{"compound": "non-crystalline SiO2 with 4.1 surface OH groups per square nanometer", "system": "Mo(CO)6 adsorbed on a full inhibitor layer of butyltrihydroxysilane (bound by Si(nBu)(OH)3 + H* → SiC4H11O2* + H2O; 2.8 per nm²), less one molecule per cell,, at a gas pressure of 10 Pa, in a 1.45 nm² simulation cell", "method": "transition-state theory on optB88-vdW//r²SCAN+rVV10", "remark": "not checked against measurements; one patch of a glass that a learned potential made; the slab has a lower form; with estimated vibrations", "log10 of the equilibrium fractional coverage by the intact molecule at 250 °C, ignoring reactions": -3.3}